We ran r²SCAN on ordered Cd₀.₈Zn₀.₂S₀.₂Te₀.₂Se₀.₆ [C2] ([010] axis strained uniaxially by +0.8%) and found that its first-shell Cd bond distance (max.) is 2.797 Å and its avg. transverse strain εT is -0.328 %.
When Ag2CdSiS2Se2 [C2] (-1.6% biaxial strain in the (001) plane) is calculated with HSE06, the first-shell Cd bond distance (max.) is 2.666 Å.
We ran HSE06 on SnCd₂Se₃S [Cm] ([001] axis strained uniaxially by +1.2%) and found that its first-shell Cd bond distance (max.) is 2.674 Å and its avg. transverse strain εT is -0.321 %.
When Cd₃Ag₂Au₄ [C2/m] (-2.4% equibiaxial strain in (010)) is calculated with r²SCAN, the first-shell Cd bond distance (max.) is 3.154 Å and the strain component in the direction normal to (010) is 4.416 %.
We ran r²SCAN on Sn₂Cd₃Se₂Te₃ [C2/m] (-1.5% equibiaxial strain in (001)) and found that its first-shell Cd bond distance (max.) is 3.107 Å and its strain component in the direction normal to (001) is 1.501 %.
We ran r²SCAN on Bi₉Cd₄Sr₉ [Pbam] (+2% equibiaxial strain in (010)) and found that its first-shell Cd bond distance (max.) is 3.838 Å and its strain component in the direction normal to (010) is -1.561 %.
We ran r²SCAN on ordered AgCdIn₀.₅Ga₀.₅ [Pm] (+3.6% equibiaxial strain in (001)) and found that its first-shell Cd bond distance (max.) is 3.527 Å and its strain component in the direction normal to (001) is -2.806 %.
We ran r²SCAN on ordered Cs₀.₅Rb₀.₂₅K₀.₂₅CdP [C2/m] (-2% equibiaxial strain in (010)) and found that its first-shell Cd bond distance (max.) is 2.550 Å and its strain component in the direction normal to (010) is 0.990 %.
We ran HSE06 on GaCdAgTe₂Se [Cc] (+3% equibiaxial strain in (100)) and found that its first-shell Cd bond distance (max.) is 2.945 Å and its strain component in the direction normal to (100) is -2.197 %.
We ran r²SCAN on CdTi₂I₄ [C2/m] (+1.6% equibiaxial strain in (001)) and found that its first-shell Cd bond distance (max.) is 4.158 Å and its strain component in the direction normal to (001) is -0.456 %.
When Cd₂ZnCo₂La₄ [Pm] (-1.5% equibiaxial strain in (001)) is calculated with r²SCAN, the first-shell Cd bond distance (max.) is 3.457 Å and the strain component in the direction normal to (001) is 1.769 %.
When ordered Mg₀.₄Cd₀.₄Hg₀.₂Te [Cm] (+2% equibiaxial strain in (001)) is calculated with r²SCAN, the first-shell Cd bond distance (max.) is 2.862 Å and the strain component in the direction normal to (001) is -2.330 %.
We ran HSE06+D3 on CdN₃ [P2₁/c] (8 GPa) and found that its first-shell Cd bond distance (max.) is 2.952 Å and its ΔV/V is -16.05 %.
We ran HSE06 on Cs2Cu2Cd2Se3S [Cm] (+2.25% uniaxial strain along [100]) and found that its first-shell Cd bond distance (max.) is 2.707 Å and its avg. transverse strain εT is -0.594 %.
When CdClI [P2₁/m] ([001] axis strained uniaxially by +1.2%) is calculated with HSE06+D3, the first-shell Cd bond distance (max.) is 2.982 Å and the avg. transverse strain εT is -0.379 %.
When Pb3CdSeTe3 [Cm] (+2% biaxial strain in the (001) plane) is calculated with r²SCAN, the first-shell Cd bond distance (max.) is 3.735 Å and the strain component in the direction normal to (001) is -1.839 %.
When ZnHg₃Cd₂S₆ [Cm] (4 GPa) is calculated with r²SCAN, the first-shell Cd bond distance (max.) is 2.522 Å and the ΔV/V is -5.587 %.
We ran r²SCAN on SnPtCd₂ [Cmc2₁] ([001] axis strained uniaxially by +0.5%) and found that its first-shell Cd bond distance (max.) is 3.568 Å and its avg. transverse strain εT is -0.197 %.
We ran r²SCAN on CdAl2O4 [P21/m] (-2% biaxial strain in the (001) plane) and found that its first-shell Cd bond distance (max.) is 2.542 Å and its strain component in the direction normal to (001) is 1.384 %.
When ordered Cd₀.₄Mg₀.₆S₀.₆Se₀.₄ [Imm2] (-0.8% equibiaxial strain in (010)) is calculated with r²SCAN, the first-shell Cd bond distance (max.) is 2.630 Å and the strain component in the direction normal to (010) is 0.778 %.
When CdErCsTe₃ [Cmcm] ([001] axis strained uniaxially by +1.5%) is calculated with PBEsol, the first-shell Cd bond distance (max.) is 2.832 Å and the avg. transverse strain εT is -0.325 %.
We ran r²SCAN on Zn₃Cd₃S₂Se₄ [Pm] (+0.8% equibiaxial strain in (001)) and found that its first-shell Cd bond distance (max.) is 2.661 Å and its strain component in the direction normal to (001) is -0.599 %.
When Cu₂Cd₃Ca₂ [C2/m] (-0.8% equibiaxial strain in (001)) is calculated with r²SCAN, the first-shell Cd bond distance (max.) is 3.395 Å and the strain component in the direction normal to (001) is 0.776 %.
We ran PBEsol on MnCdS₂ [Cm] (-1% equibiaxial strain in (100)) and found that its first-shell Cd bond distance (max.) is 2.515 Å and its strain component in the direction normal to (100) is 0.995 %.
When C₂₈H₃₂CdO₉ [C2] (3 GPa) is calculated with r2SCAN+D3(BJ) (remark: doubtful), the first-shell Cd bond distance (max.) is 2.742 Å.
We ran r²SCAN on CdSr₂GeN [P2₁/m] (-2% equibiaxial strain in (001)) and found that its first-shell Cd bond distance (max.) is 2.162 Å and its strain component in the direction normal to (001) is 1.502 %.
When NiLaCd₂ [Cmcm] ([010] axis strained uniaxially by +1.5%) is calculated with r²SCAN, the first-shell Cd bond distance (max.) is 3.397 Å and the avg. transverse strain εT is -0.432 %.
We ran HSE06 on ordered Pb₃Cd₂Se₂Te₀.₅S₂.₅ [Pm] ([100] axis strained uniaxially by -3%) and found that its first-shell Cd bond distance (max.) is 3.010 Å.
When CdSn₂Pb₃Te₆ [C2/m] (1.5 GPa) is calculated with HSE06, the first-shell Cd bond distance (max.) is 3.073 Å and the ΔV/V is -3.147 %.
When CsRbNa2Cd2O4 [C2] (-1.2% biaxial strain in the (001) plane) is calculated with r²SCAN, the first-shell Cd bond distance (max.) is 2.254 Å and the strain component in the direction normal to (001) is 1.367 %.